crystal  symmetry  case  method  remark  electron affinity [eV]
(112̄0)-oriented trigonal SrSn₂Te₃ surface  #164  4.5 Å film  r²SCAN  -  2.83
CaSnO3  -  (110) film, about 12 Å thick (on the ordered crystal's own axes), with Ba for the outermost Ca  GGA-PBEsol  doubtful: the cells may differ in a second way, such as a distortion that only some of them made, so their differences needn't come from the stated change  2.49